Simulation summary

[GGA-PBEsol] monoclinic ordered Mg1.5Zn0.5SiO4 [Cm]: minimum optical phonon frequency ω_min at the Γ point (imaginary modes negative) = 71.58 cm-1
[r²SCAN] FrLaS2 [P63/mmc]: minimum optical phonon frequency ω_min at the Γ point (imaginary modes negative) = 33.93 cm-1, orientationally averaged electronic relative permittivity εr,∞ = 4.539, direction-averaged n(0) = 2.131, ne − no = -0.118
[HISS] tetragonal ZnSiN2 (zinc silicon nitride) [I-42d], -1% (110) biaxial strain: minimum optical phonon frequency ω_min at the Γ point (imaginary modes negative) = 197.2 cm-1
[r²SCAN] monoclinic BaCF [C2/m], +2.4% (001) biaxial strain: minimum optical phonon frequency ω_min at the Γ point (imaginary modes negative) = 55.83 cm-1, orientationally averaged electronic relative permittivity εr,∞ = 2.753, direction-averaged n(0) = 1.659